Computed values

compound	symmetry	case	theory	remark	result
rhombohedral Mn3FeSi4	R3	-	GGA-PBE	-	density of states within about 0.2 eV of the Fermi energy 0.710 states/eV per atom; spin polarization ratio near the Fermi energy -52.93 %; maximum spin magnetic moment on a single atom 0.898 μ_B
hexagonal ZrN (zirconium mononitride)	P63/mmc	+1% [0001] uniaxial strain	PBEsol+SOC	-	density of states within about 0.2 eV of the Fermi energy 0.403 states/eV per atom; mean magnitude of the group velocity on the Fermi surface 4.499 10⁵ m/s
tetragonal Mo3Fe3Al2C2	P-4m2	-	LAK	-	density of states within about 0.2 eV of the Fermi energy 0.585 states/eV per atom; spin polarization ratio near the Fermi energy -38.59 %; maximum spin magnetic moment on a single atom 2.682 μ_B
Pt2Si	I4/mmm	-	GGA-PBE	-	density of states within about 0.2 eV of the Fermi energy 0.255 states/eV per atom; mean magnitude of the group velocity on the Fermi surface 10.40 10⁵ m/s
orthorhombic MnFeNi	Imm2	-	vdW-DF-cx	doubtful: the average over energy may be far from the value at the Fermi level itself, and can even change the other way	density of states within about 0.2 eV of the Fermi energy 1.452 states/eV per atom
trigonal NbMoN2	P-3m1	-	GGA-PBEsol	-	density of states within about 0.2 eV of the Fermi energy 0.401 states/eV per atom; mean magnitude of the group velocity on the Fermi surface 5.993 10⁵ m/s
hexagonal Ca2Ge (dicalcium germanide)	P63/mmc	pressure: 8 GPa	LDA	-	density of states within about 0.2 eV of the Fermi energy 0.083 states/eV per atom
NbSb2	C2/m	-	WC	doubtful	density of states within about 0.2 eV of the Fermi energy 0.158 states/eV per atom